O vacancy with 2 added F atoms near the amorphous SiO₂/amorphous InGaZnO₄ interface, 0.7 Å from interface 2 on the amorphous InGaZnO₄ side / HSE06 (remark: one site in one model; a lower structure may be missing; not checked against measurements) / binding energy (positive if bound) relative to 2 separate atoms of interstitial F 3.8 Å into the amorphous SiO2 (Fermi level at mid-gap of amorphous InGaZnO4) 3.68 eV / binding energy (positive if bound) relative to 2 separate atoms of interstitial F 3.8 Å into the amorphous SiO2 (Fermi level at the CBM of amorphous InGaZnO4) 3.68 eV